Computed values

[optB88-vdW//rev-vdW-DF2] Al(CH3CH(CH2)CH3)(CH2CHCH2) adsorbate on CoAl(110) with mixed Al/Co termination (remark: the same calculation in rev-vdW-DF2 missed its lab check): formation energy relative to Al(s), CH4(g) and H2(g) = 3.01 eV